DFT results

lacunar spinel Mo4AlS8 [F-43m], W_Mo center, 1 in 8 by LDA => mean density of states in a window of roughly ±0.4 eV centred on EF 0.522 states/eV per atom, total magnetization of the cell 0.001 μ_B, highest spin moment of any atom 0.001 μ_B